r²SCAN gives La7Ac (space group Fm-3m, cubic) an enthalpy of mixing ΔH_mix with respect to pure Fm-3m actinium and Fm-3m lanthanum of 4.591 meV atom⁻¹, a Voigt-Reuss-Hill Poisson ratio ν_VRH of 0.284, a polycrystalline longitudinal sound velocity of 2.421 km/s, an aggregate shear-wave velocity V_S of 1.330 km/s and an elastic Debye temperature θ_D of 131.5 K.